[DFT (r2SCAN)] Hf₄SiN₂ (Cmcm, orthorhombic), v_Si⁰ center, 42-atom cell, from the pure elements: defect formation energy = 2.12 eV
[DFT (r2SCAN)] MgRh₂Si (P4/mmm, tetragonal), Rh_Mg⁰ center, 32-atom cell (remark: doubtful: the result may have an error that comes from the set-up or the analysis): average nearest-neighbor outward relaxation at the defect site = 0.004 Å
[HSEsol] Y₃PtIn₅ (P6̄2m, hexagonal), (101̄0) face, 6.4 Å film: work function Φ = 3.84 eV
[PET-OMAD-S (machine-learned potential)] Au2CuAgGe8P8 (P2): Hill shear modulus = 20.84 GPa, isotropic Young's modulus in the Voigt–Reuss–Hill (VRH) scheme = 57.34 GPa, maximum phonon frequency at Γ (simulation cell) = 364.3 cm⁻¹, Poisson's ratio from the Hill-averaged bulk and shear moduli = 0.376, longitudinal wave velocity of the polycrystalline aggregate = 4.091 km/s, S-wave velocity of the polycrystalline material = 1.825 km/s